We ran HSE06 on r2SCAN geometries on an O atom (bonded to 1 In and 3 Zn; 3.17 Å from the defect) at interstitial H (charge +1; as a hydroxyl; nearest metals Zn at 2.3 Å, Zn at 2.4 Å, Zn at 2.8 Å, Zn at 2.8 Å and Zn at 2.8 Å) in amorphous indium-zinc oxide (1:5 In:Zn) (remark: such values missed their lab check; a learned potential made the glass) and found that its quadrupole coupling C_Q of ¹⁷O is -1.53 MHz.
When Mg on Al's site next to Zn on Al's site in wurtzite AlN [P63mc] (in its lowest form at each charge) is calculated with HSE06 (remark: not checked against measurements), the lowest principal value of the elastic dipole (positive if it expands the crystal) (charge 0) is 8.4 eV, the middle principal value of the elastic dipole (positive if it expands the crystal) (charge 0) is 11.7 eV and the highest principal value of the elastic dipole (positive if it expands the crystal) (charge 0) is 16.6 eV.